Task: estimate the HSE06 on r²SCAN geometries result for an O atom (bonded to 3 Ga at 1.86 to 1.99 Å) in amorphous oxide of Ga and Zn in the atomic ratio 1:1 (undefected host, quenched structure no. 6) (remark: such values missed their lab check; a learned potential made the glass).
Answer: ¹⁷O QCC (C_Q) 5.84 MHz

Q: What does r²SCAN+rVV10 give for CO on α-quartz SiO2(10-10) bearing 7.6 vicinal silanols per nm² (associative (non-dissociative) adsorption at 0.76 nm⁻²)?
A: The min. nonbonded d(C···H), C in adsorbate, H in surface is 2.08 Å and the maximum adsorption-induced C–O bond length change is -0.003 Å.

Task: estimate the GGA-PBEsol result for the band of the bend of OH bonded to two Al (mixed with the Al-O stretch of OH bonded to two Al; the 3rd highest in wavenumber of 4 such; 2 modes per cell) at the reacting site after the step O-H* + Hf(MeCp)2Me(OMe) → O-Hf(MeCp)2(OMe)* + CH4 on hydroxylated α-Al2O3(0001), with 15.3 bridging OH per nm² (1.4 nm² cell) (remark: not checked against measurements; the product may have lower forms; less sure, as it couples to atoms that were held; rough, from few k-points).
Answer: IR intensity per cell summed over both in-plane directions 450 km/mol

Q: What does BEEF-vdW on rescaled rev-vdW-DF2 geometries give for F occupying an interstitial site under the Si-terminated (021) face of C49-TiSi2 (axes a < c < b, the most weakly bound atom of an adsorbed layer of 4.9 F atoms/nm² (4 per cell), with the others left on the surface, most stable site 2.37 to 4.73 Å deep) (remark: the same calculation in rev-vdW-DF2 missed its lab check on pure metals; the real surface would probably be partly covered by its own adatoms)?
A: The relative energy vs. surface F is 4.27 eV.

Task: estimate the DFT-LDA result for the AbbA BccB-stacked GaSe-type Ga2SSe bilayer, upper layer S-Ga-Ga-Se and lower layer Se-Ga-Ga-S from the bottom (stacking sequence read from the bottom up, capital letters denote anions) (remark: not checked against measurements).
Answer: interlayer gap Δz between the interfacial atomic planes 2.974 Å, potential step ΔV (upper minus lower vacuum) -15.3 mV, interlayer shear frequency ω_S in the rigid-layer model 16.3 cm^-1, LB mode frequency (rigid-layer approximation) 27.3 cm^-1 and ΔV (electrostatic potential averaged over atomic sites, top layer − bottom layer) -17.3 mV

Q: What does HSE give for Mn incorporated on the Al sublattice in Al1 N1 (charge 0, spin 2, about C3v symmetry, nucleus: Al with 4 N at 1.89 to 1.90 Å, 4.35 Å from the atom with the most spin, mean of 3 alike)?
A: The e²qQ/h of ²⁷Al is 1.60 MHz, the asymmetry of the EFG tensor is 0.10 and the Voronoi spin population of the atom is 0.000 electrons.

Task: estimate the RPBE at r²SCAN's lattice result for a Mg–S defect pair (Mg_Hf–S_O) in monoclinic HfO2 [P21/c, No. 14] (charge +4, at a 3-fold site of O, C1 symmetry, local vibrational mode: the highest of 2) (remark: its lab check passed, but had no case like this).
Answer: ω_harm 982 cm^-1

Task: estimate the r²SCAN result for migration of the Li interstitial in Mo2 N1 [I41/amd, No. 141] (remark: not checked against measurements; the host's order may not be its lowest; the perfect host can distort, which makes this less sure; the ideal crystal is unstable in this method).
Answer: migration energy for three-dimensional diffusion 0.31 eV and transition-state solution energy of Li, highest saddle, vs. elemental bulk Li 3.44 eV

Task: estimate the HSE06 on r²SCAN geometries result for a Zn atom (bonded to 3 O and 1 H; to 5 O without the defect; 1.76 Å from the defect) at an O vacancy holding one H (charge -1; as H on metal; the missing O was bonded to 1 In and 3 Zn; nearest metals Zn at 1.8 Å, Zn at 2.0 Å, Zn at 2.2 Å, In at 2.7 Å and Zn at 3.0 Å) in amorphous oxide of In and Zn in the atomic ratio 1:5 (remark: such values missed their lab check; a learned potential made the glass; it may ionize in a larger cell; metals trap two of the electrons, and in HSE06 such forms are almost never as stable as charge +1; includes a lasting rearrangement of the glass).
Answer: ⁶⁷Zn quadrupole coupling constant (C_Q) -28.5 MHz

Task: estimate the r²SCAN+rVV10 result for a surface O atom (bonded to H and 2 Zn; 0.2 Å above the adsorbate-free surface's top heavy atom) beside the adsorbed product of the step O-GaMe2* + H2O → O-GaMe(OH)* + CH4 (earlier: GaMe3 binds at O-H and loses Me as CH4) on hydroxylated wurtzite ZnO(0001) (5.6 bridging OH/nm²) (adsorption density 0.92 nm⁻²) (remark: the slab has an unscreened polarization field; the product may have lower forms).
Answer: oxygen–hydrogen bond length 0.96 Å, smallest bonded O–Zn distance 2.05 Å and max. O-Zn bond distance 2.07 Å

Q: What does PBEsol ΔSCF on r²SCAN geometries give for a Hf–vacancy defect pair (Hf_La–V_La) in A-type La2O3 (charge -2, on the O site with 4 La at 2.37 to 2.45 Å, atom: O with 3 La at 2.29 to 2.32 Å, 2.5 Å from the defect) (remark: such values missed their lab check)?
A: The O 1s binding energy shift with respect to the corresponding site in the pristine bulk is -0.58 eV and the O 1s core-level shift with respect to the site-averaged pristine bulk value is -0.45 eV.

Task: estimate the optB86b-vdW on r²SCAN geometries result for Pt incorporated on the Si sublattice in Pd2 Si1 [P-62m, No. 189] (energetically preferred site among the inequivalent ones) (remark: not checked against measurements).
Answer: Pt impurity formation energy, referenced to bulk Pt and bulk Si 2.09 eV

Task: estimate the ωB97X-D3(BJ) result for the reactant complex of the gas-phase ligand exchange Co(tmeda)Cl2 + SiH3N(CH3)2 → Co(N(CH3)2)(tmeda)Cl + SiH3Cl (quartet; tmeda: tetramethylethylenediamine).
Answer: Si–Cl distance (bond formed in the reaction) 3.03 Å and Mayer bond order of the new Si–Cl bond made by the reaction 0.14

Q: What does GGA-PBEsol give for P42/nmc HfO2 containing 3.12 cation% La, 3.12 cation% Y and compensating vacancies on 1.56% of O sites (relaxed lattice parameters and positions (zero stress), one Hf30LaYO63 SQS, no configurational averaging) (remark: not checked against measurements; the tetragonal cell is distorted, and is tetragonal only on average)?
A: The shortest pseudocubic lattice parameter is 5.088 Å, the intermediate edge length of the pseudocubic cell is 5.089 Å and the pseudocubic long-axis length is 5.163 Å.

Q: What does LAK on r²SCAN geometries give for an O atom (bonded to 3 Ga; 3.00 Å from the defect) at an O vacancy holding one H (charge +1; as H on metal; the missing O was bonded to 1 In and 2 Ga; nearest metals Ga at 1.9 Å, In at 2.3 Å, Ga at 2.5 Å, Ga at 2.8 Å and Ga at 3.5 Å) in amorphous oxide of In and Ga in the atomic ratio 1:2 (remark: such values missed their lab check; a learned potential made the glass)?
A: The ¹⁷O QCC (C_Q) is 5.50 MHz.

Q: What does r²SCAN molecular dynamics give for a recoiling N atom in BN [F-43m] (bonded to 4 B, 184-atom cell at 0 K, kicked along [0.17 -1 0.01], 48° from pointing at a bonded neighbour, on a line that passes 0.6 Å from the N atom 3.6 Å ahead) (remark: not checked against measurements)?
A: The E_stored (relaxed defects, E_PKA = 29.7 eV) is 15.42 eV.

Q: What does r²SCAN on HSE06 geometries give for Li on Ga's site next to Zn on Ga's site in beta-Ga2O3 [C2/m] (charge 0, spin 1/2, on the Ga site with 4 O at a mean 1.84 Å and the Ga site with 4 O at a mean 1.84 Å, about C1 symmetry, nucleus: Ga with 6 O at 1.96 to 2.09 Å, 3.28 Å from the atom with the most spin)?
A: The Voronoi spin population of the atom is -0.002 electrons.

Task: estimate the r²SCAN ΔSCF on HSE06 geometries result for an O atom (bonded to 2 Si at 1.63 Å with an angle of 131°; 2.2 Å from the defect's centre; 0.8 Å into the 4H-SiC from the interface) at a Si vacancy (charge -1; spin moment 1 μB; 2.2 Å into the 4H-SiC from the interface) in a stack of SiO2-covered 4H-SiC(11-20) (remark: atoms' shifts narrowly missed their lab check; one small model of the interface; the mean of any spin-split line; includes a wider rearrangement of the stack; atoms move off their sites).
Answer: O 1s core-level shift relative to the same atom in the defect-free structure -0.74 eV

Task: estimate the HSE06-D3(BJ)//r²SCAN+rVV10 result for the etch step (*N)(*O)2Si(NH2) + HCl(g) → (*O)2SiCl(NH2) + *NH (HCl breaking the Si-N back bond) on amorphous Si2N2O with 1.7 NH2, 3.4 OH and 3.4 NH per nm² (at the Si that starts bonded to O at 1.63, O at 1.64, N at 1.71 and N at 1.72 Å, whose 1.72 Å bond breaks, 1.18 nm² cell) (remark: r2SCAN+rVV10 missed its lab check on barriers; its edge-sharing tetrahedra may be unusually reactive; one patch of a glass that a learned potential made; one site of one small amorphous model; the surface is metastable, as it has a lower form).
Answer: transition-state energy relative to the separated reactants 0.64 eV and E_a,rev (from an intermediate) 0.85 eV

Q: What does r²SCAN on HSE06 geometries give for Cr on Zr's site in monoclinic ZrO2 [P21/c] (charge 0, spin 1, about C1 symmetry, nucleus: O with 1 Cr at 1.80 Å and 2 Zr at 2.15 to 2.20 Å, 1.8 Å from the atom with the most spin)?
A: The ¹⁷O quadrupole coupling constant is -2.85 MHz and the Voronoi spin population of the atom is -0.025 electrons.

Task: estimate the harmonic transition-state theory on optB88-vdW//rev-vdW-DF2 result for the reaction AlCl2* → AlCl* + Cl* on Al/Co-terminated CoAl(110) precovered with 5.5 P per nm² (0.91 nm² cell) (remark: the same calculation in rev-vdW-DF2 missed its lab check on clean surfaces' barriers; the saddle has no imaginary mode on a rigid slab; the surface itself rearranges).
Answer: log10 of the reverse rate constant in s⁻¹ at 300 °C, per site at unit coverages 11.0

Task: estimate the rev-vdW-DF2 result for an ordered monolayer of the alkene C8H7F9 (Ge-H* + R-CH=CH2 → Ge-CH2CH2R*, R = 1H,1H,2H,2H-perfluorohexyl) on Ge(100)-(2×1), with one H on each dimer atom (3.13 molecules per nm², 2 per cell) (remark: this kind of calculation missed its lab check; such changes were mostly too negative).
Answer: change in work function after coating, taken as the vacuum-level step with band bending neglected 0.07 eV

Q: What does GGA-PBEsol give for a 6-atom Mo cluster on bare β-Si3N4(0001) (lowest form found, unreacted with the surface) (remark: the same calculation in r2SCAN+rVV10 missed its lab check; an atom lies within the surface; includes a change of depth between the clusters; the program warned about an electronic state; a cluster reacted with the surface in this method; the surface is metastable, as it has a lower form; the flat form isn't level)?
A: The fragmentation energy into adsorbed clusters of 4 and 2 atoms is -2.09 eV.

Task: estimate the rev-vdW-DF2 result for an ordered monolayer of the alkyne C20H38 (R-C≡CH → RCC* + ½ H2, R = octadecyl) on clean Ir(111) (grafting density 3.93 molecules/nm², 1 per simulation cell) (remark: this kind of calculation missed its lab check).
Answer: monolayer thickness d between the uppermost atoms of the uncoated substrate and of the molecules, neglecting H 17.8 Å

Task: estimate the r²SCAN ΔSCF on r²SCAN+rVV10 geometries result for a W atom (in Cl3W; bonded to 3 Cl, and to 4 Si of the surface) of reacted WCl5 (split into Cl3W (on Si) and 2 × Cl (on Si)) on Si(100)-p(2×2) (clean, buckled dimers) (adsorption density 0.85 nm⁻²) (remark: its lab check passed, but had no case like this; its calibration, in a metal, may not carry over; other products may be lower; less sure, as electrons probably drifted into a level that the hole pulls down; about the mean of a spin-split line; less sure for a transition metal in a compound).
Answer: W 4f7/2 core ionization energy (relative to the vacuum level of the surface with no adsorbate, calibrated using one experimental peak) 37.54 eV

Q: What does r²SCAN ΔSCF on r²SCAN+rVV10 geometries give for a C atom (bonded to 3 H and C; one of 4 alike) of intact adsorbed SiH2(NEt2)2 on clean MgO(100) (adsorption density 0.57 nm⁻²) (remark: not checked against measurements)?
A: The carbon 1s binding-energy shift relative to gas-phase SiH2[N(C2H5)2]2 C bonded to 3 H and C is -0.72 eV, the initial-state part of the C 1s shift (relative to C bonded to 3 H and C in gaseous SiH2(NEt2)2) is -0.02 eV and the final-state (screening) part of the C 1s shift (relative to C bonded to 3 H and C in gaseous SiH2(NEt2)2) is -0.70 eV.

Task: estimate the optB88-vdW//rev-vdW-DF2 result for the reaction Ru(acac)2(CO)2* → Ru(CH3C(O)CHC(CH2)O)(acac)(CO)2* + H* on Ru(0001) predosed with 13.2 Al per nm² (1.59 nm² cell, acac: acetylacetonate) (remark: the same calculation in rev-vdW-DF2 missed its lab check on clean surfaces' barriers; the surface itself rearranges; the search may have missed a lower arrangement of the layer).
Answer: E_a from the adsorbed reactant 1.46 eV

Task: estimate the r²SCAN+rVV10 result for a single molybdenum adatom on copper (110) subjected to 3% in-plane biaxial compression (remark: not checked against measurements; the adatom is metastable, as it's lower once it enters or rearranges the surface; the adatom is partly embedded, or the surface buckles under it).
Answer: E_a for exchange with a surface atom 0.018 eV

Task: estimate the GGA-PBEsol result for the band of the bend of NH bonded to three Ta (the 3rd highest in wavenumber of 3 such; 11 modes per cell) on θ-TaN(0001), with a full layer of NH in the places of the next N (0.9 nm² cell) (remark: such values missed their lab check in r2SCAN+rVV10; an idealized termination).
Answer: harmonic vibrational frequency (intensity-weighted average) 608 cm^-1

Task: estimate the harmonic transition-state theory on rev-vdW-DF2 result for the conversion of adsorbed CH3CH2I to adsorbed CH2CH2I plus adsorbed hydrogen on Rh(111) covered beforehand by 1.3 hfac per nm² (1.57 nm² cell, hfac: hexafluoroacetylacetonate) (remark: this method missed its lab check on clean surfaces' barriers; any barrier to entering the layer is left out; further bonds break past the saddle).
Answer: log10 γ (reaction probability per gas-phase collision with the surface, no blocking by the layer, 300 °C) 0.0

Q: What does HSE06 on r²SCAN geometries give for an O atom (bonded to 1 In and 2 Ga at 1.86 to 2.17 Å) in amorphous oxide of In and Ga in the atomic ratio 1:1 (undefected host, quenched structure no. 8) (remark: such values missed their lab check; a learned potential made the glass)?
A: The ¹⁷O QCC (C_Q) is 5.17 MHz.

Task: estimate the RPBE//r²SCAN+rVV10 result for the reaction H* + H* → H2(g) (recombinative desorption) at two neighbouring top atoms (Ga-H and Ga-H) on H-covered GaN(0001), with one Mg atom in the nearest like top site that isn't bonded to the site (three-quarters of the surface atoms H-terminated, A = 1.05 nm² per cell) (remark: r2SCAN+rVV10 missed its lab check on barriers; a higher saddle may lie on the way; other bonds change too; the saddle covers only a later part of the step; the saddle covers only part of the step; the surface rearranged as it relaxed).
Answer: reverse barrier height with respect to the products in their adsorbed state 0.91 eV